orthorhombic MgCdZn₂S₃Te (Pmm2), 2/2 superlattice
functional: PBE+D3(BJ)
remark: doubtful: it includes the strain energy of another functional's geometry
formation energy: -0.80 eV per atom

trigonal AlInGa₂SbAs₃ (P3m1), 3/3 superlattice
functional: GGA-PBE
formation energy: -0.25 eV per atom

monoclinic Sc₂TaNbAuAg (Cm), 2/2 superlattice
functional: SevenNet-0 (machine-learned potential)
formation energy: -0.21 eV per atom

trigonal Ti₂Mo₂CN₃ (P3m1)
functional: GGA-PBE
formation energy: -0.74 eV per atom